Simulation summary

Calculations on ZrSiO [P4/nmm] with PBEsol yield a B_0 of 186 GPa.